Simulation summary

crystal & symmetry & system & theory & calculated band gap [eV] \\
\hline
In3 Zr5 & - & slab model of the (110) surface, ~8 Å slab cut parallel to {101} of the tetragonal parent structure, with Ga occupying the outermost In sites & PBEsol & 0.00 \\
Mo1 W2 & I4/mmm & - & r2SCAN & 0.00 \\
LaYGa2O6 & R32 & - & HSE06 & 5.68 \\
Al2 Cu2 Zn1 & Pmmn & - & HSE06 & 0.00 \\
C4 Mo1 Ta2 W1(112̄0) surface & P3m1 & 7.4 Å thick & HSE06 & 0.00 \\
Co1 W1 & P6₃/mmc & - & PBEsol & 0.00 \\
Cr2 S4 Zr1(001) surface & C2/m & 16.2 Å thick & HSE06 & 0.00 \\
Mo3 Ta3 W2(100) surface & Immm & 6.4 Å thick & HSE06 & 0.00 \\